Calculated properties

Mo2N (R-3m), at 8 GPa; hybrid DFT (HSE06); minimum optical phonon frequency ω_min at the Γ point (imaginary modes negative) 139.6 1/cm